First-principles data

compound	symmetry	theory	result
Eu4Ir	I41/amd	DFT-r2SCAN	reflectance at 450 nm 45 %; reflectance at 550 nm 44 %; reflectance at 633 nm 48 %; reflectance at 650 nm 50 %
C2H6N4S	No. 15	r2SCAN+rVV10	electron effective mass 2.80 m_0